crystal & space group & case & functional & remark & principal ¹¹B hyperfine value (smallest in size) [MHz] & principal ¹¹B hyperfine value (middle in size) [MHz] & principal ¹¹B hyperfine value (largest in size) [MHz] & core-polarization part of the isotropic ¹¹B hyperfine coupling [MHz] \\
\hline
BN & F-43m & N on B's site, charge +1, spin 1/2, about C3v symmetry, nucleus: B with 4 N at 1.55 to 1.57 Å, 3.79 Å from the atom with the most spin, mean of 3 alike & hybrid DFT (HSE06) & in a test radical the isotropic part was over 25% off the all-electron value & 2.74 & 2.76 & 4.89 & -0.38 \\